{"formula": "orthorhombic Ti5Ga2Si2", "sg": "Cmce", "xc": "r²SCAN", "(ρλ)_max (worst transport axis) [×10⁻¹⁶ Ω m²]": 46.8}
{"formula": "Ru2Rh3Pt", "sg": "Cmcm", "xc": "r²SCAN", "(ρλ)_max (worst transport axis) [×10⁻¹⁶ Ω m²]": 9.87}
{"formula": "YSc2S", "sg": "R3m", "xc": "r²SCAN", "(ρλ)_max (worst transport axis) [×10⁻¹⁶ Ω m²]": 55.5, "current spin polarization [%]": 51}
{"formula": "monoclinic Y2NiGa", "sg": "P21/m", "xc": "r²SCAN", "(ρλ)_max (worst transport axis) [×10⁻¹⁶ Ω m²]": 31.5}